r²SCAN ΔSCF on r²SCAN+rVV10 geometries predicts that a surface Mg atom (bonded to 5 O, and to N of the adsorbate; 0.1 Å above the adsorbate-free surface's top heavy atom) beside intact adsorbed SiH3(NMe2) on MgO(100) (clean surface) (adsorbate coverage of 0.71 per nm²) (remark: its lab check passed, but had no case like this) has a core-level Mg 2p3/2 binding-energy shift (relative to the substrate's own line) of 0.63 eV, an initial-state part of the Mg 2p3/2 shift (relative to the substrate's own line) of 0.52 eV and a final-state (screening) part of the Mg 2p3/2 shift (relative to the substrate's own line) of 0.11 eV.